DFT results

We ran DFT-LDA on the tetragonal Al2Co3Ga (110) surface (P4/mmm) (t_film = 8.0 Å) and found that its theoretical energy band gap is 0.00 eV.